Simulation summary

Task: estimate the AMSET without the carriers' screening of phonons (r²SCAN's bands fitted to HSE06's, with spin-orbit coupling) result for AgCuInGaTe4 (I-4).
Answer: mobility with 10¹⁹ holes per cm³ at 600 K by AMSET 59 cm²/(V s)